Calculated properties

hybrid DFT (HSE06) run on InSb-I (110) surface, thickness t = 14.1 Å finished: ionization energy = 4.90 eV [observed: ionisation energy 4.77 eV (single crystal, (110) face, photoelectric threshold)]
DFT-PBEsol run on ordered Ti₀.₅Hf₀.₅O₂ (space group F4̄3m, no. 216), Ag at the Hf position, substituted fraction x = 1/4 finished: total magnetization of the cell = 3 Bohr magnetons, largest single-site spin moment (m_max) = 0.787 Bohr magnetons
DFT-PBE run on Al₄BAs₅ (space group R3m, no. 160), neutral As-on-Al antisite defect (site 2 of 4), 40 atoms per supercell, pure elements as reference (remark: doubtful) finished: defect formation energy = 2.01 eV
PBE+D3(BJ) run on Hf₂P₃I₃ (space group Pm, no. 6), two-dimensional structure, layer number N = 1 finished: electronic DOS in a window of about ±0.2 eV centered on the Fermi energy = 0.242 states/eV per atom